First-principles data

At the MACE-MPA-0 (machine-learned potential) level, MgGeS3 in R-3 shows a compression modulus of 70 GPa.
According to HISS, Na2HgSiSe4 in I-42m has a compression modulus of 36 GPa.
According to MACE-MPA-0 (machine-learned potential), ordered Zr₀.₅Ti₀.₅NiGe₂ in P4mm has a compression modulus of 118 GPa.
At the DFT-PBEsol level, LaSi₂NbO₈ in I4̄m2 shows a compression modulus of 186 GPa.
In the lab, CaCO3 (calcite, R-3c) at ambient pressure shows a bulk modulus of 73 GPa (298 K, adiabatic, polycrystalline average). According to DFT-PBEsol, calcite CaCO3 in R-3c (at 5 GPa) has a compression modulus of 104 GPa.
According to DFT-PBEsol, Ni₃N in P6̄m2 has a compression modulus of 222 GPa.
According to DFT-PBEsol, Be₂Hg₂Zn₃Te₇ in R3m has a compression modulus of 49 GPa.
According to MACE-MPA-0 (machine-learned potential), YAg2GaSi in Cmcm has a compression modulus of 81 GPa.
According to DFT-PBEsol, ordered Cd₀.₄Hg₀.₄Zn₀.₂S in R3m has a compression modulus of 63 GPa.
According to MACE-MPA-0 (machine-learned potential), Ag₂SnSe₃ in Imm2 has a compression modulus of 40 GPa.
According to DFT-PBEsol, Mg₂ZnAsClI₂ in Pm has a compression modulus of 19 GPa.
According to PET-MAD-S 1.6+D3(BJ) (machine-learned potential), SrCaPBr in R3m has a compression modulus of 36 GPa.
According to PET-OMAD-S (machine-learned potential), Cd5PbSe6 in C2/m has a compression modulus of 62 GPa.
At the MACE-MPA-0+D3(BJ) (machine-learned potential) level, LiAgGa₂Se₄ in I4̄ shows a compression modulus of 45 GPa.
According to DFT-PBEsol, InGaBAs₃ in Imm2 has a compression modulus of 77 GPa.
According to PET-OMat-S (machine-learned potential), LaYRhCu in Amm2 has a compression modulus of 69 GPa.
According to SevenNet-l3i5 (machine-learned potential), BaEu₄La in P4/mmm has a compression modulus of 13 GPa.
At the PET-OMat-S+D3(BJ) (machine-learned potential) level, MgCd₂SeSTe in Cm shows a compression modulus of 48 GPa.
According to PET-OMat-S+D3(BJ) (machine-learned potential), ZrGeS₃Se in Cmc2₁ has a compression modulus of 33 GPa.
At the rVV10 level, CaMgBiCl in R3̄m shows a compression modulus of 38 GPa.
According to PET-MAD-S 1.6 (machine-learned potential), Ga₇P₂As₃Sb₂ in R3m has a compression modulus of 62 GPa.
At the PET-OMAD-S (machine-learned potential) level, Ge₃HfO₈ in P2/m shows a compression modulus of 224 GPa.
According to DFT-PBEsol, Ca₆SnPbNF in F4̄3m has a compression modulus of 48 GPa.
At the PET-OMAD-S (machine-learned potential) level, ZrPtGe in P6₃mc shows a compression modulus of 148 GPa.